We ran DFT-PBE on NiAgCu2 (P4/mmm) (remark: doubtful) and found that its mean Fermi velocity is 4.502 10⁵ m/s.

When cubic WRe (Pm-3m) is calculated with optB86b-vdW (remark: doubtful), the mean Fermi velocity is 5.882 10⁵ m/s.

When Ti2RuCu (P4mm) is calculated with DFT-PBEsol, the mean Fermi velocity is 2.718 10⁵ m/s, the shear modulus (Hill average) is 71.84 GPa, the Young's modulus (Hill average) is 188.9 GPa, the elastic constant C11 is 238.5 GPa, the elastic constant C12 is 135.0 GPa and the elastic constant C13 is 134.1 GPa.

When rhombohedral In2NSb (R3m) is calculated with r2SCAN+SOC (remark: doubtful), the mean Fermi velocity is 4.773 10⁵ m/s.

We ran WC on cubic LuIn3 (Pm-3m) (remark: doubtful) and found that its mean Fermi velocity is 7.317 10⁵ m/s.

When trigonal WMoGe (P3m1) is calculated with DFT (LDA), the mean Fermi velocity is 3.125 10⁵ m/s.

When CuAl2 (P-3m1) is calculated with DFT (LDA) (remark: doubtful), the mean Fermi velocity is 10.67 10⁵ m/s.

We ran PBEsol+SOC on B2 TiOs (Pm-3m) (remark: doubtful) and found that its mean Fermi velocity is 6.402 10⁵ m/s.

We ran DFT-PBE on tetragonal ordered Ta0.5Nb0.5P (P4/mmm) (remark: doubtful) and found that its mean Fermi velocity is 6.138 10⁵ m/s.

We ran DFT-PBEsol on LaPb3 (Pm-3m) (at 8 GPa) (remark: doubtful) and found that its mean Fermi velocity is 5.740 10⁵ m/s.

When B2 PdCu (Pm-3m) is calculated with AM05, the mean Fermi velocity is 4.039 10⁵ m/s.

We ran DFT-PBEsol on tetragonal titanium trialuminide (P4/mmm) (remark: doubtful) and found that its mean Fermi velocity is 3.848 10⁵ m/s.

We ran DFT-r2SCAN on TaMo3 (P4/mmm) and found that its mean Fermi velocity is 7.038 10⁵ m/s.

We ran DFT-PBE on CsCl-type IrAl (at 5 GPa) and found that its mean Fermi velocity is 4.544 10⁵ m/s, its shear modulus (Hill average) is 98.37 GPa, its Young's modulus (Hill average) is 261.2 GPa, its elastic constant C11 is 332.6 GPa, its elastic constant C12 is 212.3 GPa and its elastic constant C44 is 136.8 GPa.

When AuCd-type MoPt is calculated with revTPSS, the mean Fermi velocity is 3.853 10⁵ m/s.

When trigonal AuCu2In (P3m1) (on the lattice of AuAg2In) is calculated with PW91 (remark: doubtful), the mean Fermi velocity is 9.408 10⁵ m/s.

We ran DFT-r2SCAN on cubic LaIn3 (Pm-3m) (remark: doubtful) and found that its mean Fermi velocity is 7.315 10⁵ m/s.

When NiAs-type vanadium monophosphide is calculated with DFT-PBEsol (remark: doubtful), the mean Fermi velocity is 2.521 10⁵ m/s.

We ran DFT-PBEsol on cubic AlPt (Pm-3m) (on the lattice of ScPt) (remark: doubtful) and found that its mean Fermi velocity is 9.652 10⁵ m/s.

We ran DFT-PBEsol on tetragonal AgAl3 (P4/mmm) (remark: doubtful) and found that its mean Fermi velocity is 9.437 10⁵ m/s.

When Ag2Cd (R-3m) is calculated with DFT-PBEsol (remark: doubtful), the mean Fermi velocity is 11.70 10⁵ m/s.

We ran DFT-PBE on Ag (Fm-3m) (+1.5% shear strain between [001] and [110]) and found that its mean Fermi velocity is 13.90 10⁵ m/s, its Drude plasma energy (mean over directions) is 8.976 eV, its resistivity times mean free path, ρλ (mean over directions) is 8.717 10⁻¹⁶ Ω m² and its shear stress is 0.262 GPa. When unstrained Ag (Fm-3m) is measured, the plasma energy is 9.1 eV (Drude model parameter).

When Ti2CuAl (P4/mmm) is calculated with DFT-PBE (remark: doubtful), the mean Fermi velocity is 2.444 10⁵ m/s.

When hexagonal close-packed lanthanum metal (-2.25% biaxial strain in the (10-10) plane) is calculated with revTPSS (remark: doubtful), the mean Fermi velocity is 3.083 10⁵ m/s.